Compound & Space group & System & Theory & Remark & Result \\
\hline
W2VReS8 & Pmm2 & neutral V-on-W antisite (site 1 of 2), 24-atom cell, from the pure elements & HSE06+D3(BJ) & doubtful: it includes the strain energy of another functional's geometry & E_form 0.03 eV \\
monoclinic C4Nb2Ti3 (001) & C2/m & thickness t = 6.5 Å & N12 & - & density of states N(E) averaged over approximately EF ± 0.2 eV 0.811 states/eV per atom \\
trigonal AsO6SbSr (11-20) & P312 & thickness t = 7.7 Å & MACE-MPA-0 (machine-learned potential) & - & surface energy γ 0.99 J/m^2 \\
trigonal C5NbSi3W & P3m1 & neutral niobium-site vacancy, calculated in a cell of 40 atoms & DFT (LDA) & - & density of states N(E) averaged over approximately EF ± 0.4 eV 0.260 states/eV per atom \\
rhombohedral CoCu3Ni (11-20) & R3m & thickness t = 7.4 Å & hybrid DFT (HSE06) & - & net magnetization 0.57 μB per atom \\
tetragonal Si2WZr2 & P4/mbm & - & DFT (r2SCAN) & - & ΔEf -0.78 eV atom⁻¹ \\
tetragonal Ir4Ni5 (110) & I4/mmm & thickness t = 5.5 Å & vdW-DF2 & - & density of states N(E) averaged over approximately EF ± 0.2 eV 1.845 states/eV per atom \\
tetragonal Mg5Pd4Sn (110) & P4/mmm & thickness t = 8.8 Å & hybrid DFT (HSE06) & doubtful: it includes the strain energy of another functional's geometry & surface energy γ 0.99 J/m^2 \\